With r2SCAN meta-GGA, we obtain for the Al<sub>Pt</sub> defect in Zr<sub>4</sub>PtCu in P4/mmm, No. 123 (1 in 4) a DOS within ~0.4 eV of E<sub>F</sub> of 0.710 states/eV per atom.